pyrochlore La2Hf2O7 (Fd-3m) / HSEsol (remark: the highest polar mode's) / TO phonon wavenumber at the Brillouin zone centre: 512 cm^-1
GaSb / PET-OMat, harmonic, on a structure that the potential relaxed and DFT didn't / TO phonon wavenumber at the Brillouin zone centre: 212 cm^-1; vs experiment: zone-centre TO phonon = 230.5 cm⁻¹